Simulation summary

Formula & Symmetry & System & Functional & Remark & Result \\
\hline
monoclinic zirconium dioxide & P2$_1$/c & Ga incorporated on the Zr sublattice neighboring a F interstitial, charge -1, spin 1/2, about C1 symmetry, nucleus: O with 3 Zr at 2.05 to 2.11 Å, 4.59 Å from the atom with the most spin & PBEsol on HSE06 geometries & this charge is never the stable one & isotropic ¹⁷O hyperfine coupling a -4.07 MHz; axial ¹⁷O hyperfine coupling b (A∥ = a + 2b) -4.59 MHz; quadrupole coupling eQVzz/h of ¹⁷O -0.61 MHz; net spin on the atom (in its Voronoi cell) 0.029 electrons \\
monoclinic HfO2 & P21/c & Al on Hf's site next to La on Hf's site, charge -1, spin 1/2, about C1 symmetry, nucleus: O with 1 O at 2.11 Å and 3 Hf at 2.12 to 2.15 Å, 2.11 Å from the atom with the most spin & DFT-HSE06 & this charge is never the stable one & isotropic ¹⁷O hyperfine coupling a -76.2 MHz; axial ¹⁷O hyperfine coupling b (A∥ = a + 2b) -79.5 MHz; quadrupole coupling eQVzz/h of ¹⁷O -6.61 MHz; field-gradient asymmetry η 0.22; net spin on the atom (in its Voronoi cell) 0.480 electrons; net s spin on the atom (in its PAW sphere) 0.012 electrons \\